1. InAl2P3 (P3m1), (11-20) surface, 8.0 Å film: DFT (PBE) ionization potential 5.6 eV
2. gamma-AlLiO2, (001) surface, 9.4 Å thick film: WC ionization potential 6.4 eV
3. monoclinic NbYO4, (010) surface, 5.5 Å thick film: DFT (PBE) ionization potential 6.8 eV
4. Pb3Cd2Te5 (C2/m), (100) surface, 12.8 Å film: DFT (PBEsol) ionization potential 4.9 eV
5. InSe, isolated sheet: PBE+D3(BJ) ionization potential 6.0 eV
6. ordered In0.5Ga0.5Se0.5Te0.5 (R3m), isolated sheet, 1-layer slab: r2SCAN+rVV10 (remark: doubtful) ionization potential 5.2 eV
7. Pt3S3TeSe2, isolated sheet: LDA+SOC (remark: doubtful) ionization potential 5.4 eV
8. rutile HfO2, (001) surface, 6.4 Å thick film: HSE06 hybrid DFT ionization potential 7.6 eV
9. BiSnSbTe4 (R3m), isolated sheet, 1-layer slab: HSE06 hybrid DFT (remark: doubtful) ionization potential 5.2 eV
10. Ti2LaKO6 (I-42m), (100) surface, 10.9 Å thick film: r2SCAN+rVV10 ionization potential 6.5 eV
11. GaIn2P2As (Imm2), (010) surface, 12.3 Å thick film: DFT (PBEsol) ionization potential 5.0 eV
12. karrooite (Ti2MgO5) (Cmcm), (001) surface, 15.2 Å thick film: DFT-LDA ionization potential 6.4 eV
13. wurtzite CdSe (P63mc), (11-20) surface, 6.4 Å film: PBE0@PBE ionization potential 6.8 eV [observed: CdSe (wurtzite, P63mc): ionisation energy 6.62 eV (photothreshold)]
14. Sn3GeSi2 (Imm2), (010) surface, hydrogen-terminated film, 8.6 Å thick: revPBE ionization potential 4.1 eV
15. InAs (Pa-3), (001) surface, 11.1 Å thick film: DFT (PBE) ionization potential 4.7 eV [observed: InAs (F-43m): ionisation energy 5.3 eV (photoemission threshold)]
16. InYN2 (I41/amd), (001) surface, 9.4 Å thick film: r2SCAN+rVV10 ionization potential 3.9 eV
17. Rb2SnF6 (P-3m1), (10-10) surface, 16.1 Å film: HSE06@PBE ionization potential 9.3 eV
18. Sb2S3, isolated sheet: r2SCAN meta-GGA ionization potential 5.4 eV
19. BP (P-6m2), sheet, 2 layers: DFT-LDA (remark: doubtful) ionization potential 5.6 eV
20. GaSe, isolated sheet: SCAN ionization potential 6.1 eV
21. In3PAs2 (C2221), (110) surface, 17.1 Å thick film: DFT (PBEsol) ionization potential 4.9 eV
22. zinc-blende Si0.5Ge0.5, (110) surface, hydrogen-terminated film, 15.7 Å thick: PBE0@PBE ionization potential 5.1 eV
23. Sc2GaAl3N6 (C2/m), (100) surface, 13.6 Å film: HSE03 ionization potential 4.2 eV
24. ordered CuCl0.5I0.5 (Pmc21), (010) surface, 14.0 Å thick film: PBE+D3(BJ) ionization potential 4.6 eV
25. ordered Cd0.4Zn0.6Se0.4Te0.6 (R3m), (11-20) surface, 4.4 Å thick film: DFT (PBE) ionization potential 5.6 eV
26. β-Ge3N4 (P63/m), (0001) surface, 7.8 Å thick film: DFT-LDA ionization potential 6.2 eV
27. Bi3SbS3Te3 (Cm), (010) surface, 4.2 Å thick film: DFT (PBE) ionization potential 4.8 eV
28. ordered Al0.5In0.5N (R3m), (11-20) surface, 8.2 Å thick film: DFT (PBEsol) ionization potential 5.2 eV
29. Al3PAs2 (Cc), (010) surface, 6.0 Å thick film: DFT (PBEsol) ionization potential 5.4 eV
30. AlIn2P3 (Cc), (010) surface, 18.2 Å thick film: DFT-LDA ionization potential 5.5 eV
31. MgTe (P6422), (10-10) surface, 10.3 Å thick film: MS2 ionization potential 5.8 eV
32. ordered ZnS0.5Se0.5 (R3m), (11-20) surface, 3.9 Å thick film: DFT (PBE) ionization potential 6.0 eV